| compound | symmetry | case | functional | result |
|---|---|---|---|---|
| RbCd4P2Sb | R-3m | on the lattice of RbCd4P2As | DFT-PBEsol | mean density of states in a window of roughly ±0.2 eV centred on EF 0.068 states/eV per atom |
| orthorhombic PtCuF4 | #71 | - | DFT-PBEsol | mean density of states in a window of roughly ±0.2 eV centred on EF 0.529 states/eV per atom; spin polarisation of the electronic states near the Fermi level -65.29 %; maximum site-projected spin moment 0.411 μ_B |
| rhombohedral Ga3AlPSb3 | #160 | (0001) in-plane biaxial strain of +1%, no out-of-plane cell relaxation | DFT (r2SCAN) | mean density of states in a window of roughly ±0.2 eV centred on EF 0.034 states/eV per atom; strain energy 2.231 meV atom⁻¹; direction-averaged in-plane stress σip (positive for tension) 1.379 GPa |
| orthorhombic CaMg2Pt | #63 | - | SCAN | mean density of states in a window of roughly ±0.2 eV centred on EF 0.555 states/eV per atom |
| trigonal ZrTaSe4 | #164 | - | rev-vdW-DF2 | mean density of states in a window of roughly ±0.2 eV centred on EF 0.448 states/eV per atom |
| orthorhombic palladium monosilicide | - | pressurized to 1.5 GPa | DFT-PBEsol | mean density of states in a window of roughly ±0.2 eV centred on EF 0.237 states/eV per atom |
| In2AlAsSb2 | F222 | +3% uniaxial strain along [001] | DFT (r2SCAN) | mean density of states in a window of roughly ±0.2 eV centred on EF 0.389 states/eV per atom; strain energy 5.460 meV atom⁻¹; longitudinal stress in uniaxial tension (+) or compression (−) 2.331 GPa |
| Fe2Co2Pd3 | R3m | +2.4% biaxial strain in the (0001) plane | hybrid DFT (HSE06) | mean density of states in a window of roughly ±0.2 eV centred on EF 0.382 states/eV per atom; spin polarisation of the electronic states near the Fermi level -39.73 %; maximum site-projected spin moment 3.392 μ_B |
| Tl2TiFCl4 | P4/mmm | - | DFT-PBEsol | mean density of states in a window of roughly ±0.2 eV centred on EF 0.580 states/eV per atom; spin polarisation of the electronic states near the Fermi level 100 %; maximum site-projected spin moment 0.864 μ_B |
| tetragonal FeCo2Rh | #119 | - | DFT (r2SCAN) | mean density of states in a window of roughly ±0.2 eV centred on EF 0.700 states/eV per atom; avg. Fermi velocity vF 3.944 10⁵ m/s; spin polarisation of the electronic states near the Fermi level -62.96 %; maximum site-projected spin moment 3.128 μ_B |
| 1T-HfTe2 | P-3m1 | -0.8% uniaxial strain along [11-20] | DFT (LDA) | mean density of states in a window of roughly ±0.2 eV centred on EF 0.291 states/eV per atom; avg. Fermi velocity vF 4.407 10⁵ m/s; strain energy 0.466 meV atom⁻¹; longitudinal stress in uniaxial tension (+) or compression (−) -0.650 GPa |
| Pd6CuAu | P2/m | - | LAK | mean density of states in a window of roughly ±0.2 eV centred on EF 1.367 states/eV per atom |